Computed values

## low-density amorphous structure of InGaZnO4 at 5.24 grams per cubic centimetre, metal atom (of those within 4 Å) whose 1s level changes most at an O vacancy (charge +2)
r²SCAN results
remark: such values missed their lab check; a learned potential made the glass; some sites include a lasting rearrangement of the glass
mean absolute ⁷¹Ga quadrupolar coupling constant C_Q over 7 sites where that atom is Ga: 32.4 MHz
minimum magnitude of C_Q(⁷¹Ga) over 7 such Ga sites: 6.5 MHz
⁷¹Ga nuclear quadrupole coupling constant C_Q (largest absolute value, 7 sites with Ga in that position): 61.9 MHz
1σ dispersion of the absolute quadrupole coupling constant C_Q of gallium-71 over 7 sites occupied by gallium: 21.3 MHz